LiYbO2 (I4_1/amd, #141); r²SCAN shifted to the HSE06 gap; optical absorption edge at 1 μm⁻¹ (direct transitions only): 4.83 eV; computed optical absorption onset relative to E_g: 0.03 eV; optical absorption edge at 10 μm⁻¹ (direct transitions only): 5.18 eV; α_direct at λ = 589 nm: 0.00 per μm; theoretical maximum power conversion efficiency of a 0.5 μm thick solar cell from direct absorption: 0.0 %
Sc4IrPd2Ag (R-3m, #166); r2SCAN meta-GGA; Sc–Ir nearest-neighbor distance: 2.75 Å; Sc–Pd nearest-neighbor distance: 2.78 Å; Sc–Ag nearest-neighbor distance: 2.90 Å
Hf2Pd3Cu3 (R32, #155); r2SCAN meta-GGA; 5d orbital population per Hf atom (occupied states): 3.1; normalized first moment of the occupied Hf 5d projected density of states about E_F: -2.56 eV; 4d orbital population per Pd atom (occupied states): 9.3; normalized first moment of the occupied Pd 4d projected density of states about E_F: -3.29 eV; 3d orbital population per Cu atom (occupied states): 9.7; normalized first moment of the occupied Cu 3d projected density of states about E_F: -3.01 eV
Cu4Ag2Au5 (C2/m, #12); r2SCAN meta-GGA; volume-normalized absorption cross section of a small nanosphere in water (400–700 nm): 31 μm²/μm³; volume-normalized absorption cross section of a small nanosphere in water (700–1350 nm): 1.2 μm²/μm³
CaPaWO6 (P-31c, #163); r2SCAN meta-GGA; effective density of states in the valence band at 300 K: 1.1e+21 cm⁻³; energy separation to the next valence band of the same spin: 0.00 eV
Na2Al2Se3S (C2); r²SCAN+rVV10; energy separation between the two highest valence bands: 0.29 eV
LaVO3 (Imma); r²SCAN+U shifted to the HSE06 gap; computed optical absorption onset relative to E_g: 0.02 eV; optical absorption edge at 10 μm⁻¹ (direct transitions only): 2.80 eV; α_direct at λ = 589 nm: 0.00 per μm; theoretical maximum power conversion efficiency of a 0.5 μm thick solar cell from direct absorption: 7.8 %
WMoTeSe2S (P3m1, #156); r²SCAN+rVV10; threshold photon energy ħω_ib for interband absorption: 1.19 eV; fraction of incident sunlight absorbed by an opaque specimen: 60 %; daylight transmittance of a 10 nm film: 29 %; width of the photon-energy range with hyperbolic dispersion: 0.00 eV; mean imaginary part of the interband dielectric function from 800 to 2500 nm: 1.1
CuAs2Te (C2/m, #12); r2SCAN meta-GGA; 11 component of the elastic stiffness tensor in Voigt notation: 165 GPa; 12 component of the elastic stiffness tensor in Voigt notation: 39.0 GPa; 13 component of the elastic stiffness tensor in Voigt notation: 38.0 GPa; 22 component of the elastic stiffness tensor in Voigt notation: 122 GPa; 23 component of the elastic stiffness tensor in Voigt notation: 51.6 GPa; 33 component of the elastic stiffness tensor in Voigt notation: 79.9 GPa
ordered Ba0.25Ca0.75Au (P4/mmm, #123); r2SCAN meta-GGA; reflection dip wavelength λ_dip: 520 nm; R at the reflectance dip: 25 %
YMg9Zn2 (I4_1/amd, #141); r2SCAN meta-GGA; Mg–Zn nearest-neighbor distance: 2.83 Å; shortest Mg–Mg bond length: 2.88 Å; Y–Mg nearest-neighbor distance: 3.58 Å
AgGeTeS (Cm); r²SCAN+rVV10; DOS at E_F with SOC: 0.18 per eV per atom
AcGaF6 (R-3m); r2SCAN meta-GGA; computed min. direct gap (incl. SOC): 7.18 eV
AcGaOS2 (Pbcm, #57); r2SCAN meta-GGA; average atomic basin volume of gallium from Bader analysis: 10.2 Å³; average atomic basin volume of actinium from Bader analysis: 22.7 Å³; average atomic basin volume of oxygen from Bader analysis: 13.4 Å³; average atomic basin volume of sulfur from Bader analysis: 26.4 Å³
NiIrO4 (I4_1md, #109); r²SCAN+U; bulk elastic modulus: 201 GPa
ZnGaAlO4 (Imma, #74); r2SCAN meta-GGA; bulk elastic modulus: 204 GPa